First-principles data

We ran r2SCAN on Ti₈CrSb₂ (Immm, orthorhombic) and found that its magnetization M is 0.00 μ_B/atom.
We ran r2SCAN on CaLa₂Cu (P4mm, tetragonal) and found that its magnetization M is 0.15 μ_B/atom.
When Ag₃ThI₂Cl₆ (C2/m, monoclinic) is calculated with r2SCAN+rVV10, the magnetization M is 0.04 μ_B/atom.
We ran r2SCAN on K₄ScNp₃O₁₂ (Im-3m, cubic) and found that its magnetization M is 0.00 μ_B/atom.
We ran r2SCAN on Fe₃Rh₄Al (Pmmm, orthorhombic) and found that its magnetization M is 1.65 μ_B/atom.
We ran r2SCAN+rVV10 on K₄Pa₃USe₈ (R-3m, rhombohedral) and found that its magnetization M is 0.00 μ_B/atom.
When BaAl(PO₄)₂ (P-3m1, trigonal) is calculated with r2SCAN, the magnetization M is 0.08 μ_B/atom.
We ran r2SCAN on Li₃Rh₂NpS₆ (C2/m, monoclinic) and found that its magnetization M is 0.00 μ_B/atom.
When CsNa₂Fe₃(P₂O₇)₂Cl (C2/c, monoclinic) is calculated with r2SCAN+U, the magnetization M is 0.00 μ_B/atom.
We ran r2SCAN on ZnAlCr₄S₈ (F-43m, cubic) and found that its magnetization M is 0.90 μ_B/atom.
When Sr2MnSb2 (Pnma) is calculated with r2SCAN+rVV10, the magnetization M is 0.00 μ_B/atom.
When Fe5Si3O12 (Cc) is calculated with r2SCAN+U, the magnetization M is 0.25 μ_B/atom.